Calculated properties

[r2SCAN+rVV10] RhNiP [P4/nmm], (100) surface, 5.2 Å film: γ_surf = 2.23 J m-2
[r²SCAN] (100)-oriented Bi2Ca3HNa surface [Immm], thickness t = 11.5 Å: γ_surf = 0.93 J m-2
[GAM] (11-20)-oriented AsLaNZn surface [P6_3mc], thickness t = 6.0 Å (remark: doubtful: it includes the strain energy of another functional's geometry): γ_surf = 0.57 J m-2
[AM05] (110)-oriented H6OsSr2 surface [Fm-3m], thickness t = 5.3 Å (remark: doubtful: it includes the strain energy of another functional's geometry): γ_surf = 0.70 J m-2